* α-quartz SiO2 in P3221, F on O's site next to interstitial H, charge -1, spin 1/2, about C1 symmetry: HSE06 (remark: this charge is never the stable one) net spin on all the F atoms 0.04 electrons, net spin on all the H atoms 0.24 electrons, net spin on all the O atoms 0.20 electrons, net spin on all the Si atoms 0.52 electrons
* bixbyite In2O3 in #206, defect pair of In-site Ge and a F interstitial (Ge_In–F_i), q = +1, S = 1/2, 6-fold coordinated In site with a mean O–In distance of 2.18 Å, approximate C1 symmetry: PBEsol on HSE06 geometries (remark: a lower, rearranged state exists) net spin on all the F atoms 0.07 electrons, net spin on all the Ge atoms -0.01 electrons, net spin on all the In atoms -0.01 electrons, net spin on all the O atoms 0.95 electrons
* wurtzite GaN, defect pair of a Ga vacancy defect and a F interstitial (Vac_Ga–F_i), +1 charge state, S = 3/2, near-C3v symmetry: DD-PBE0 on HSE06 geometries (remark: a state with opposed spins is lower; the ground state is unsure) net spin on all the F atoms 0.07 electrons, net spin on all the Ga atoms -0.01 electrons, net spin on all the N atoms 2.94 electrons
* rutile O2Ti in #136, O-site F (FO), Q = 0, S = 1/2, point group ~Cs: DD-PBE0 on HSE06 geometries net spin on all the F atoms 0.01 electrons, net spin on all the O atoms 0.03 electrons, net spin on all the Ti atoms 0.95 electrons
* InGaZnO4 in P2/m, Sn on Ga's site next to interstitial F, Ga and Zn ordered in rows, charge +1, spin 1/2, about Cs symmetry: HSE06 net spin on all the F atoms 0.02 electrons, net spin on all the Ga atoms -0.02 electrons, net spin on all the In atoms 0.00 electrons, net spin on all the O atoms 0.99 electrons, net spin on all the Sn atoms 0.00 electrons, net spin on all the Zn atoms 0.01 electrons
* sinoite (N2OSi2), defect pair of O-site F and a H interstitial (F_O–H_i), Q = -1, S = 1/2, point group ~Cs: HSE06 (remark: this charge is never the stable one) net spin on all the F atoms 0.07 electrons, net spin on all the H atoms 0.19 electrons, net spin on all the N atoms 0.17 electrons, net spin on all the O atoms 0.04 electrons, net spin on all the Si atoms 0.53 electrons
* HfZrO4 in Pc, F on O's site next to interstitial H, polar orthorhombic phase, Hf and Zr in alternate (001) planes, charge -1, spin 1/2, on the O site with 1 Hf and 2 Zr at a mean 2.11 Å, about C1 symmetry: PBEsol on HSE06 geometries (remark: this charge is never the stable one) net spin on all the F atoms 0.04 electrons, net spin on all the H atoms 0.06 electrons, net spin on all the Hf atoms 0.05 electrons, net spin on all the O atoms 0.24 electrons, net spin on all the Zr atoms 0.61 electrons
* wurtzite ZnO in P63mc, F on O's site next to a vacancy of Zn, charge 0, spin 1/2, about C1 symmetry: HSE06 net spin on all the F atoms 0.00 electrons, net spin on all the O atoms 0.98 electrons, net spin on all the Zn atoms 0.02 electrons